DFT results

[r2SCAN] amorphous In-Ga-Zn oxide (In:Ga:Zn = 2:2:1), O atom (bonded to 2 In, 1 Ga and 1 Zn; 3.52 Å from the defect) at interstitial H (charge -1; as a hydroxyl; nearest metals In at 2.6 Å, In at 2.6 Å, In at 2.7 Å, Ga at 2.8 Å and In at 2.8 Å) (remark: such values missed their lab check; a learned potential made the glass; it may ionize in a larger cell; metals trap two of the electrons, and in HSE06 such forms are almost never as stable as charge +1): electric quadrupole coupling constant C_Q of the O-17 nucleus = 3.68 MHz, EFG asymmetry parameter η = 0.40
[HSE06 (partly with r2SCAN force constants) + T-matrix and Boltzmann transport] C (space group Fd-3m), interstitial chlorine, defect charge -1, concentration 1e20 cm⁻³, carrier-phonon scattering not included (remark: the same calculation in r2SCAN missed its lab check on dopants that give free carriers; from a small supercell, whose images affect the defect strongly): average phonon-defect scattering rate at 4 THz due to force-constant changes only = 0.13 ns⁻¹, average phonon-defect scattering rate at 6 THz due to force-constant changes only = 0.70 ns⁻¹, average phonon-defect scattering rate at 8 THz due to force-constant changes only = 2.6 ns⁻¹, average phonon-defect scattering rate at 12 THz due to force-constant changes only = 79 ns⁻¹, average phonon-defect scattering rate at 16 THz due to force-constant changes only = 100 ns⁻¹, average phonon-defect scattering rate at 24 THz due to force-constant changes only = 140 ns⁻¹
[B2GP-PLYP-D3(BJ)//ωB97X-D3(BJ)] F atom loss from gaseous TaHF2 to form TaHF (remark: not checked against measurements; a ground state's spin is unsure): BDE at 0 K = 6.97 eV
[r2SCAN+rVV10//rev-vdW-DF2] surface reaction NbCl5* + Si* → NbCl4* + SiCl* on the Si-terminated NbSi2(10-12) surface (remark: this method puts whole depositions too far uphill): ΔEr (each adsorbed species calculated separately) = -0.63 eV
[transition-state theory on r2SCAN+rVV10] beta-Si3N4 (0001) with 6.0 OH and 6.0 NH groups per nm², pyridine adsorbed, 1.50 nm² supercell, gas pressure 10 Pa (remark: not checked against measurements; the slab has a lower form): lg θeq for molecular adsorption at 250 °C, with no reactions considered = -5.2
[r2SCAN+rVV10//rev-vdW-DF2] Al(CH3CH(CH2)CH3)3 surface species on the Al-terminated (110) facet of Al3Ta (remark: the same calculation in rev-vdW-DF2 missed its lab check on binding energies; some starts fell apart, so it may be short-lived): harmonic Gibbs free energy of adsorption at 10 Pa and 200 °C = 0.20 eV, harmonic Gibbs free energy of adsorption at 10 Pa and 300 °C = 0.50 eV, harmonic Gibbs free energy of adsorption at 10 Pa and 400 °C = 0.80 eV
[transition-state theory on r2SCAN+rVV10 (no better than guessing on published processes)] bare W(110) vs. amorphous Si3N4 (4.3 nm⁻² NH2, 4.3 nm⁻² NH), initial uptake of HfCl4 after the inhibitor 2,2,6,6-tetramethyl-3,5-heptanedione (enol) (100 Pa; a layer with a one-molecule gap in each cell wherever it stays), at 10 Pa precursor (remark: this method missed its lab check on sticking probabilities; first steps on ideal surfaces, not a film's selectivity; one patch of a glass that a learned potential made; the slab has a lower form; this approach missed its lab check on selectivity; uptake on Si3N4 may be too high; uptake on W(110) may be too high): log10 uptake rate on W(110) minus log10 uptake rate on Si3N4 at 150 °C = 0.0, log10 uptake rate on W(110) minus log10 uptake rate on Si3N4 at 250 °C = 0.0, log10 uptake rate on W(110) minus log10 uptake rate on Si3N4 at 350 °C = 0.0
[r2SCAN-D4//ωB97X-D3(BJ)] Bi(SiH3)2⁻ formation through loss of neutral SiH3 in DEA to gaseous Bi(SiH3)3 (remark: not checked against measurements): Eth (thermochemical, 0 K) = 0.25 eV
[harmonic transition-state theory on RPBE//rev-vdW-DF2] oxygen atom transfer from the adsorbed CH(O)CHCHCHCH ring to the Ni(111) surface to leave adsorbed Cp: base-10 logarithm of the forward reaction rate constant in s⁻¹ at 200 °C = 8.6, base-10 logarithm of the forward reaction rate constant in s⁻¹ at 300 °C = 9.4, base-10 logarithm of the forward reaction rate constant in s⁻¹ at 400 °C = 10.0, log10(k_rev/s⁻¹) at 300 °C, per site at unit coverages = -0.8
[r2SCAN ΔSCF] glassy InGaZnO4, O atom (neighbours Ga at 2.00 Å (which has 6 O), In at 2.17 Å (4 O), In at 2.21 Å (5 O), Ga at 2.23 Å (4 O); 2.57 Å from the defect) at an O vacancy holding one H (charge +1; as H on metal; the missing O was bonded to 2 In and 1 Ga; nearest metals Ga at 1.9 Å, In at 2.1 Å, In at 2.7 Å, In at 3.5 Å and In at 3.6 Å) (remark: not checked against measurements; a learned potential made the glass; without the cell's charged background, about 0.2 eV higher per unit of positive charge): O 1s chemical shift in binding energy, referenced to the average of all O sites in the defect-free film = -0.49 eV
[LAK on r2SCAN geometries] gallium zinc oxide (amorphous, 1 Ga per 1 Zn), Ga atom (bonded to 4 O at 1.85 to 1.94 Å), pristine, quenched model 1 (remark: such values missed their lab check; a learned potential made the glass): ⁷¹Ga quadrupole coupling constant (C_Q) = 20.2 MHz
[r2SCAN+rVV10] Si(100)-(2×1), with one Cl on each dimer atom, reaction Ge2H6 → GeH2(GeH3)* + H* (opening one of the surface's Si-Si bonds), 1.18 nm² cell: length of the new Ge-Si bond in the product = 2.37 Å, length of the new H-Si bond in the product = 1.50 Å